First-principles data

Rh (fcc) sigma-9 (114)[1-10] symmetric tilt boundary containing H, one solute atom per 1.23 nm²
functional: PBEsol
remark: the same calculation in r2SCAN missed its lab check
ΔE_seg for the lowest-energy segregation site, bulk Rh interstitial reference (negative = attractive): -0.20 eV